Simulation summary

## clean TiN(100) vs. amorphous Si3N4 (4.3 NH2/nm², 4.3 NH/nm²), initial uptake of bis(ethylcyclopentadienyl)ruthenium after the inhibitor acetic acid (100 Pa; a full layer wherever it stays), precursor at 10 Pa
transition-state theory on r2SCAN+rVV10 (no better than guessing on published processes) results
remark: this method missed its lab check on sticking probabilities; first steps on ideal surfaces, not a film's selectivity; one patch of a glass that a learned potential made; the slab has a lower form; this approach missed its lab check on selectivity; uptake on Si3N4 may be too low; uptake on TiN(100) may be too low
log₁₀ of the uptake selectivity ratio, TiN(100) over Si3N4, at 150 °C: -4.4
log₁₀ of the uptake selectivity ratio, TiN(100) over Si3N4, at 250 °C: -3.5
log₁₀ of the uptake selectivity ratio, TiN(100) over Si3N4, at 350 °C: -2.8